Simulation summary

cubic In2SrO4 [Fd-3m] by HSE06 hybrid DFT → calculated electronic band gap 3.35 eV [measured: In2SrO4 (tunnel structure, Pnma): band gap = 3.6 eV]
Ag2MgSnS4 [P-42m] by HSE06 hybrid DFT → calculated electronic band gap 1.59 eV
rock-salt LaSb [Fm-3m], no spin by r2SCAN meta-GGA → calculated electronic band gap 0.00 eV [measured: LaSb (NaCl type, Fm-3m): band gap = 0 eV (a metal, no gap)]
Bi8Se3 [R-3m] by HSE06 with spin-orbit coupling → calculated electronic band gap 0.00 eV